First-principles data

Calculations on TiPbSr₂O₆ (P2₁/c, No. 14) with r2SCAN yield a Pb 6s electron count per atom (filled states) of 0.9, a normalized first moment of the occupied Pb 6s projected density of states about the VBM of -6.94 eV, a Pb 6p electron count per atom (filled states) of 0.9, a normalized first moment of the occupied Pb 6p projected density of states about the VBM of -3.41 eV, a Ti 3d electron count per atom (filled states) of 2.0 and a normalized first moment of the occupied Ti 3d projected density of states about the VBM of -2.68 eV. Calculations on Ag2MnSnS4 (Pmn21) with r2SCAN yield an incompressibility of 56 GPa.